Computed values

AlH₂I* → AlH₂* + I* on Cu(111) by harmonic transition-state theory on optB88-vdW//rev-vdW-DF2 (remark: the same calculation in rev-vdW-DF2 missed its lab check on barriers) → log10 of the rate constant of the forward reaction in s⁻¹ at 200 °C 11.9, log10 of the rate constant of the forward reaction in s⁻¹ at 300 °C 12.1, log10 of the rate constant of the forward reaction in s⁻¹ at 400 °C 12.1, base-10 logarithm of the per-site reverse rate constant in s⁻¹ at 300 °C and unit coverages 12.3, log10 of the reaction probability per gas-surface collision at 300 °C 0.0
CH₂CHCH₂* → CH₂CHCH* + H* on the Si-terminated NiSi₂(111) surface by harmonic transition-state theory on RPBE//rev-vdW-DF2 → log10 of the rate constant of the forward reaction in s⁻¹ at 200 °C -0.4, log10 of the rate constant of the forward reaction in s⁻¹ at 300 °C 2.2, log10 of the rate constant of the forward reaction in s⁻¹ at 400 °C 4.0, base-10 logarithm of the per-site reverse rate constant in s⁻¹ at 300 °C and unit coverages 1.8
the reaction Si3H8* + F* → SiH3SiH2SiH2* + HF* on Si-terminated TaSi2(10-12) by harmonic transition-state theory on optB88-vdW//rev-vdW-DF2 (remark: the same calculation in rev-vdW-DF2 missed its lab check on barriers; a lower path, on which other bonds change too, may exist; only an estimate, as no saddle converged) → log10 k_fwd (s⁻¹ per site, unit coverages) at 200 °C -5.9, log10 k_fwd (s⁻¹ per site, unit coverages) at 300 °C -2.5, log10 k_fwd (s⁻¹ per site, unit coverages) at 400 °C -0.1, base-10 logarithm of the per-site reverse rate constant in s⁻¹ at 300 °C and unit coverages 1.9
CH₂NC* → CHNC* + H* on Ir(111) by harmonic transition-state theory on optB88-vdW//rev-vdW-DF2 (remark: the same calculation in rev-vdW-DF2 missed its lab check on barriers) → log10 of the rate constant of the forward reaction in s⁻¹ at 200 °C 1.8, log10 of the rate constant of the forward reaction in s⁻¹ at 300 °C 3.5, log10 of the rate constant of the forward reaction in s⁻¹ at 400 °C 4.8, base-10 logarithm of the per-site reverse rate constant in s⁻¹ at 300 °C and unit coverages 5.5
the reaction CH2NH2* → CH2NH* + H* on Mo(111) by harmonic transition-state theory on rev-vdW-DF2 (remark: this method missed its lab check on barriers) → log10 of the rate constant of the forward reaction in s⁻¹ at 200 °C 6.1, log10 of the rate constant of the forward reaction in s⁻¹ at 300 °C 7.3, log10 of the rate constant of the forward reaction in s⁻¹ at 400 °C 8.2, base-10 logarithm of the per-site reverse rate constant in s⁻¹ at 300 °C and unit coverages 0.9
C₂H₅* dissociation to C₂H₄* + H* on the CoSi₂(110) surface exposing both Co and Si by harmonic transition-state theory on RPBE//rev-vdW-DF2 (remark: the barrier may be too low, as DFT didn't follow the whole path) → log10 of the rate constant of the forward reaction in s⁻¹ at 200 °C 4.5, log10 of the rate constant of the forward reaction in s⁻¹ at 300 °C 5.9, log10 of the rate constant of the forward reaction in s⁻¹ at 400 °C 6.9, base-10 logarithm of the per-site reverse rate constant in s⁻¹ at 300 °C and unit coverages 5.7
dissociation of adsorbed Ni(CH₃CH(CH₃)NCHCHNC(CH₃)CH₃) into adsorbed Ni and adsorbed CH₃CH(CH₃)NCHCHNC(CH₃)CH₃ on Ni/Si-terminated NiSi(111) by harmonic transition-state theory on rev-vdW-DF2 (remark: this method missed its lab check on barriers; the saddle has no imaginary mode on a rigid slab; the barrier may be far too high, as the path may not begin at the reactant's lowest pose) → log10 of the rate constant of the forward reaction in s⁻¹ at 200 °C 5.1, log10 of the rate constant of the forward reaction in s⁻¹ at 300 °C 6.4, log10 of the rate constant of the forward reaction in s⁻¹ at 400 °C 7.4
surface reaction Al(N(CH₃)₂)2Cl(ads) → Al(N(CH₃)₂)Cl(ads) + N(CH₃)₂(ads) on Al₃Ta(110) with Al termination by harmonic transition-state theory on optB88-vdW//rev-vdW-DF2 (remark: the same calculation in rev-vdW-DF2 missed its lab check on barriers) → log10 of the rate constant of the forward reaction in s⁻¹ at 200 °C 3.0, log10 of the rate constant of the forward reaction in s⁻¹ at 300 °C 4.8, log10 of the rate constant of the forward reaction in s⁻¹ at 400 °C 6.0, base-10 logarithm of the per-site reverse rate constant in s⁻¹ at 300 °C and unit coverages 7.4, log10 of the reaction probability per gas-surface collision at 300 °C 0.0
CH₃CHNCH₃* → CH₃CNCH₃* + H* on the Al-terminated RuAl(100) surface by harmonic transition-state theory on rev-vdW-DF2 (remark: this method missed its lab check on barriers) → log10 of the rate constant of the forward reaction in s⁻¹ at 200 °C 9.9, log10 of the rate constant of the forward reaction in s⁻¹ at 300 °C 10.5, log10 of the rate constant of the forward reaction in s⁻¹ at 400 °C 11.0, base-10 logarithm of the per-site reverse rate constant in s⁻¹ at 300 °C and unit coverages 8.5, log10 of the reaction probability per gas-surface collision at 300 °C 0.0
reaction Ru(cymene)(chd)* → Ru(cyclo[C(CH(CH3)2)CHCHC(CH2)CHCH])(chd)* + H* on Ru(0001) precovered with 3.8 NH per nm², 1.59 nm² cell, chd: 1,3-cyclohexadiene, cymene: p-cymene by harmonic transition-state theory on rev-vdW-DF2 (remark: this method missed its lab check on clean surfaces' barriers; may be too fast, as any rise to the separated fragments isn't counted) → log10 of the rate constant of the forward reaction in s⁻¹ at 200 °C 10.6, log10 of the rate constant of the forward reaction in s⁻¹ at 300 °C 10.9, log10 of the rate constant of the forward reaction in s⁻¹ at 400 °C 11.2
CHCO* dissociation into CH* and CO* on Co(0001) by harmonic transition-state theory on optB88-vdW//rev-vdW-DF2 (remark: the same calculation in rev-vdW-DF2 missed its lab check on barriers) → log10 of the rate constant of the forward reaction in s⁻¹ at 200 °C 9.1, log10 of the rate constant of the forward reaction in s⁻¹ at 300 °C 9.8, log10 of the rate constant of the forward reaction in s⁻¹ at 400 °C 10.3, base-10 logarithm of the per-site reverse rate constant in s⁻¹ at 300 °C and unit coverages 4.2
H-H bond scission in adsorbed H₂ to give 2 H* on Rh(111) precovered by 13.9 H nm⁻², 1.01 nm² cell by harmonic transition-state theory on RPBE//rev-vdW-DF2 (remark: the saddle is mainly another motion than the bond's breaking) → log10 of the rate constant of the forward reaction in s⁻¹ at 200 °C 12.8, log10 of the rate constant of the forward reaction in s⁻¹ at 300 °C 12.7, log10 of the rate constant of the forward reaction in s⁻¹ at 400 °C 12.7, base-10 logarithm of the per-site reverse rate constant in s⁻¹ at 300 °C and unit coverages 7.4, log10 of the probability of reaction per impinging gas molecule at 300 °C, provided the layer does not block it -2.4